Simulation summary

1. (100)-oriented Pt2Pd8Bi surface in C2/m, no. 12, 13.8 Å film: HSEsol density of electronic states g(E) within roughly 0.2 eV on either side of the Fermi level 0.636 states/eV per atom
2. GdMnGe2O7 in Cmme, no. 67, neutral Gd-on-Mn antisite (GdMn), 44-atom cell: GGA-PBEsol total spin moment per cell 47 μ_B, maximum local spin moment 6.884 μ_B
3. In2Al3P5 in R3m, no. 160: PET-OMAD-S (machine-learned potential) Debye temperature (elastic) 382.0 K
4. (100)-oriented Cd4AsSe2I surface in I-42m, no. 121, 15.6 Å film: GGA-PBEsol surface energy 0.4 J/m^2
5. Tl4ZrTe4 in C2/m, no. 12, substitutional I on the Te site (ITe) (next to 4 Tl and 2 Zr), 1 in 12: r²SCAN+rVV10+SOC (remark: doubtful: it includes the strain energy of another functional's geometry) substitution energy -0.3 eV
6. Hf3Ti2S2Se8 in P3m1, neutral Ti vacancy (next to 6 Se), 45-atom cell, from the pure elements: r²SCAN (remark: doubtful: it includes the strain energy of another functional's geometry) formation energy E_f 5.2 eV
7. Au12In3Bi in Amm2, no. 38: GGA-PBEsol density of electronic states g(E) within roughly 0.4 eV on either side of the Fermi level 0.284 states/eV per atom
8. La3Te2S in P-3m1: r²SCAN+SOC density of electronic states g(E) within roughly 0.2 eV on either side of the Fermi level 0.661 states/eV per atom
9. D019 Ti3Sn in P63/mmc, In substituting for Sn, 1 in 6: r²SCAN+D3(BJ)-ATM substitution energy 0.6 eV
10. pyrite platinum dinitride, substitutional Pb on the Pt site (PbPt), 1 in 16: mBEEF (remark: doubtful: it includes the strain energy of another functional's geometry) substitution energy 3.1 eV
11. Mg2ZnO3 in C2/c, no. 15: MACE-MPA-0 (machine-learned potential) atomic volume 10 Å³ per atom
12. Cd7Se6Te in R3m, no. 160, neutral Se monovacancy (VSe) (site 1 of 6), 42-atom cell: r²SCAN mean outward NN displacement Δr around the defect -0.324 Å, maximum host-atom displacement Δr_max 0.851 Å